Computed values

* RhCo<sub>6</sub>Ni<sub>5</sub> (P3m1, trigonal), uniaxial ε_[0001] = +1.6%, ε<sub>⊥</sub> = 0: DFT-PBE net magnetization 1.19 Bohr magnetons per atom